Calculated properties

According to r2SCAN meta-GGA, Al4GaBa2Ge3 (space group P-4m2, #115) has an electrons per atom (filled shells, Al 3p) of 2.1, a band centre from the Fermi level (filled shells, Al 3p) of -4.33 eV, an electrons per atom (filled shells, Ge 4s) of 1.4, a band centre from the Fermi level (filled shells, Ge 4s) of -9.04 eV, an electrons per atom (filled shells, Ge 4p) of 3.2 and a band centre from the Fermi level (filled shells, Ge 4p) of -3.52 eV. At the r2SCAN meta-GGA level, Al9Ag2Ca3 (space group Immm, #71) shows a plasma frequency of 3.22 eV, a rms Fermi velocity of 6.37 ×10⁵ m/s, a resistivity times mean free path of 31.7 ×10⁻¹⁶ Ω m², a lowest plasma frequency of 2.71 eV, a highest plasma frequency of 3.96 eV and a resistivity times mean free path along best axis of 21.1 ×10⁻¹⁶ Ω m². At the r2SCAN meta-GGA level, Zn8AgMg3 (space group P3m1, #156) shows an energy of formation of -0.14 eV/atom. At the r2SCAN meta-GGA level, Ga2Au2Sc5 (space group Cmce, #64) shows a states at the Fermi level of 0.59 per eV per atom. According to r2SCAN meta-GGA, Al2PtCo (space group P4/mmm, #123) has a sizes of spin moments (with spin-orbit coupling, Co) of 1.02 μB and a net spin moment (with spin-orbit coupling) of 0.89 μB per formula unit. According to r2SCAN meta-GGA, Zr2Ir2Ga (space group Immm) has a calculated band gap with spin-orbit coupling of 0.00 eV. At the r²SCAN+rVV10 level, C12H10Cl3P (space group C2/c, #15) shows a mean electron mass of 7.80 m_e. In the lab, ICl (P21/c) shows a formation enthalpy of -8.4 kcal/mol, or -0.182 eV/atom (298 K). At the r²SCAN+rVV10 level, ICl (space group P21/c) shows an energy of formation of -0.25 eV/atom. At the r2SCAN meta-GGA level, ZrNi12Al3 (space group P4/mmm) shows a mean Bader basin volume (Zr) of 11.7 Å³, a mean Bader basin volume (Ni) of 13.0 Å³ and a mean Bader basin volume (Al) of 5.2 Å³. According to r2SCAN meta-GGA, SrAuIn5 (space group P4/mmm) has a resistivity times mean free path along worst axis of 16.7 ×10⁻¹⁶ Ω m². At the r2SCAN meta-GGA level, CuK3Ge4 (space group Pmmn, #59) shows an energy of formation of -0.24 eV/atom. At the r2SCAN meta-GGA level, La2PdIn (space group P4/mmm) shows a unscreened plasma energy of free electrons of 3.92 eV, a least unscreened plasma energy over polarisations of 3.54 eV, a lowest plasmon of 10.55 eV, a plasmonic quality −ε1/ε2 at 633 nm of 0.19, a sunlight absorbed by an opaque piece of 41 % and a daylight through a 10 nm film of 25 %.